Simulation summary

With rev-vdW-DF2, we obtain for the (10-10) surface of LaPdHg (P-62m) (20.0 Å film) a calculated band gap of 0.00 eV.
With PBEsol+DMFT, we obtain for Co4Pd4PtNi4 (I4/m) a calculated band gap of 0.00 eV.
Calculations on HfZr2S6 (#162) with HSEsol yield a calculated band gap of 1.78 eV.
With HSE, we obtain for the (110) surface of Hf2Ti3CN4 (#107) (8.7 Å film) a calculated band gap of 0.00 eV.
Calculations on SmCsSe2 (#166) with HISS yield a calculated band gap of 0.00 eV.
With HISS, we obtain for the (100) surface of LaCu2GaSn (P4/nmm) (8.7 Å film) a calculated band gap of 0.00 eV.
Calculations on V6Mo (#148) with LDA (VWN) yield a calculated band gap of 0.00 eV.
With HSE12s, we obtain for K2MgH4 (#139) a calculated band gap of 4.51 eV.